rhombohedral Ag2 Ni1 O2 in R-3m, N$_\text{O}$ defect, 12.5% N-doped by GGA-PBEsol => density of states N(E) averaged over approximately E$_F$ ± 0.4 eV 0.407 states/eV per atom, spin polarization near E$_F$ 17.31 %, maximum local spin moment 0.616 μ_B